First-principles data

- ordered Ga0.6Al0.4P0.2As0.8(010) slab (space group Cm), 4.0 Å film: HSE06 calculated energy gap 2.49 eV